- Zr4CrN5(010) surface [Immm, No. 71], 9.0 Å film: HSE06 calculated band gap 0.00 eV
- zinc-blende AlAs [F-43m], (110) surface, 22.3 Å film: HSE06@PBE calculated smallest direct gap 2.225 eV; vs experiment: bulk AlAs (cubic, F-43m): smallest direct gap = 2.95 eV
- K3Mg2CdF9 [P-3m1, No. 164]: PBEsol volume 13.9 Å³/atom
- Nb4C4N [Cm, No. 8]: PBE mean distance from N to its 4 nearest neighbours 2.184 Å, mean distance from C to its 4 nearest neighbours 2.186 Å
- CaZrO3 [P3m1, No. 156]: PBE energy of formation -3.24 eV/atom; vs experiment: CaZrO3 (perovskite, Pnma): formation enthalpy = -1766.9 kJ/mol (298.15 K)
- Ag3Zn(010) surface [C2/m, No. 12], 4.3 Å film: LDA surface energy 1.35 J/m2
- Bi2Te3, sheet: PBEsol electron affinity 4.43 eV
- Cu2HgI4 [P-42m, No. 111]: SCAN (remark: doubtful: it includes the strain energy of another functional's geometry) energy of formation -0.37 eV/atom